DFT results

Task: estimate the r2SCAN+rVV10 result for RuVSe$_{4}$ [P1].
Answer: energy above hull 46 meV/atom, cohesive energy 4.40 eV/atom, states at Fermi level 0.15 per eV per atom, unenhanced Sommerfeld coefficient 2.16 mJ/(mol K²) and density 6.43 g/cm³

Task: estimate the r²SCAN result for recoil-free γ-ray resonance absorption by iridium-193 in Ni$_{2}$Rh$_{4}$IrPt [P4/mmm].
Answer: quadrupole splitting (Ir) -0.71 mm/s, field gradient Vzz (Ir) -4.63 ×10²¹ V/m² and field gradient's asymmetry (Ir) 0.00

Q: What does PBE0 give for a hafnium-for-aluminum substitution complexed with a nitrogen-for-oxygen substitution in rhombohedral lanthanum aluminum oxide (remark: Hf_Al–N_O(+5) is lower with its parts further apart; Hf_Al–N_O(+5) may not be converged; Hf_Al–N_O(+4) has rearranged away from the named sites; Hf_Al–N_O(+4) may not be converged)?
A: The transition level above valence band (+5/+4) is 0.61 eV.

Q: What does HSE give for copper on the arsenic site in aktashite (Cu$_{6}$Hg$_{3}$As$_{4}$S$_{12}$) (9b position, fractional coordinates 0.17, 0.12, 0.99) (remark: further charges may be stable)?
A: The transition level above valence band (-1/-2) is 0.86 eV and the transition level below conduction band (-1/-2) is 0.39 eV.

Q: What does r2SCAN+rVV10 with HSE06 band edges give for a PbTe(111) [Fm$\bar{3}$m]/Ta$_{2}$O$_{5}$(110) [C2/c] junction (remark: this method missed its lab check)?
A: The conduction offset (film less substrate) is -1.41 eV.

Task: estimate the r²SCAN result for Hf$_{3}$Ir$_{2}$AuAl$_{3}$ [P$\bar{6}$2m].
Answer: field gradient Vzz (Hf) 19.3 ×10²¹ V/m², field gradient's asymmetry (Hf) 0.14, quadrupole coupling size (Hf) 1573 MHz, highest NQR line (Hf) 336 MHz, field gradient Vzz (Ir) 44.3 ×10²¹ V/m² and field gradient's asymmetry (Ir) 0.00

Q: What does r²SCAN give for Pt2Ge [I4/mmm]?
A: The field gradient Vzz (Pt) is 14.9 ×10²¹ V/m² and the field gradient's asymmetry (Pt) is 0.00.

Task: estimate the HSE06 + SOC result for the Al$_{x}$Ga$_{1-x}$N (x = 0.8125)–In$_{x}$Al$_{1-x}$N (x = 0.1875) heterointerface (substrate: GaN(0001)) (remark: this method failed a lab check: barrier for holes).
Answer: hole barrier from the first layer into the second -0.021 eV

Q: What does HSE give for a zinc interstitial in Zn$_{4}$BeS$_{5}$ [I$\bar{4}$m2] (remark: further charges may be stable)?
A: The transition level above valence band (+2/0) is 2.79 eV and the transition level below conduction band (+2/0) is 0.97 eV.

Task: estimate the r²SCAN result for CePtIn4 [Cmcm].
Answer: field gradient Vzz (Pt) 5.32 ×10²¹ V/m² and field gradient's asymmetry (Pt) 0.11

Task: estimate the r2SCAN+rVV10 shifted to the HSE06 gap result for K$_{3}$U$_{2}$VTe$_{6}$ [C2/m].
Answer: onset of direct absorption at 10 per μm 0.81 eV

Task: estimate the r2SCAN + SOC result for CrCo$_{5}$Pt$_{6}$ [Immm].
Answer: magnetic anisotropy constant 1.53 MJ/m³, magnetic anisotropy energy 0.26 meV per magnetic atom, magnetic anisotropy field 6.2 T, magnetic hardness parameter 2.22 and bound on the energy product 78 kJ/m³